First-principles data

Compound & Case & observed & Functional & Remark & Result \\
\hline
MgCu2-type BaPd$_2$ & +2.4% equibiaxial strain in (001) & - & PBE+rVV10L & doubtful & electronic density of states near the Fermi level (within about 0.2 eV) 0.226 states/eV per atom \\
Cu & - & shear modulus = 47 GPa (298 K), Young's modulus = 124 GPa (bulk), C11 = 168.3 GPa (fcc), C12 = 121 GPa (fcc, single crystal) & LDA & - & electronic density of states near the Fermi level (within about 0.2 eV) 0.286 states/eV per atom; ⟨v$_F$⟩ 11.21 10⁵ m/s; polycrystalline shear modulus in the Voigt-Reuss-Hill approximation 62.98 GPa; E$_{VRH}$ 169.8 GPa; C11 229.3 GPa; C12 164.7 GPa \\